DFT results

[PBEsol] Sc2Se2Te (Immm), substitutional Bi impurity at the Te site (Bi_Te), 1 out of 9: substitution energy = 1.9 eV
[r2SCAN+rVV10] dichromium boride (Cr2B) (Fddd), (010) face, film 3.6 angstroms in thickness: work function = 4.2 eV; vs experiment: Cr2B (Fddd): work function 2.46 eV (extrapolated to 0 K from linear high-temperature dependence)
[BLYP] Mg2MoWSe8 (P2) (remark: doubtful: it includes the strain energy of another functional's geometry): formation energy = -0.5 eV/atom
[HSE06] SrRuNiO6(11-20) slab (P312), film 10.0 angstroms in thickness (remark: doubtful: it includes the strain energy of another functional's geometry): surface energy = 0.3 J/m2
[r2SCAN] hexagonal tungsten mononitride (P-6m2), substitutional B impurity at the N site (B_N), 5.56% B doping: density of states within about 0.4 eV of the Fermi level = 0.465 states/eV per atom
[LDA] Ti6In2O(111) slab (Fm-3m), film 19.1 angstroms in thickness: work function = 4.6 eV
[PBEsol] Ba6Zn2HgIn3 (Immm): mean distance from Hg to its 8 nearest neighbours = 3.574 Å
[PET-MAD-S 1.6 (machine-learned potential)] CuGaGe (F-43m): formation energy = 0.0 eV/atom
[PBEsol] CuCdAlS3(010) slab (Cm), film 5.7 angstroms in thickness: surface energy = 0.5 J/m2
[HSEsol] MgYHgTl (Imm2): calculated band gap = 0.0 eV
[OFR2] Ti3Ga2O (P4132), substitutional Pb impurity at the Ga site (Pb_Ga), 1 out of 8: density of states within about 0.4 eV of the Fermi level = 0.419 states/eV per atom
[PBEsol] MgCd3Te4 (P-43m): hole mass (harmonic mean over directions) = 0.212 m_e, shear modulus (Hill average) = 13.17 GPa, Young's modulus (Hill average) = 35.60 GPa, elastic constant C11 = 50.60 GPa, elastic constant C12 = 34.70 GPa, elastic constant C44 = 18.46 GPa